Within G0W0@r2SCAN (with r2SCAN's spin-orbit coupling added), tetragonal ordered Mg0.5Zn0.5S (P-4m2, #115) is found to have a calculated lowest direct G₀W₀ quasiparticle gap including SOC of 4.51 eV and a calculated Eg,dir − Eg (G0W0+SOC) of 0.00 eV. a (110)-oriented orthorhombic BaPd3Au2 surface (Cmmm, #65) was studied in r2SCAN meta-GGA, where its vacuum work function equals 3.11 eV.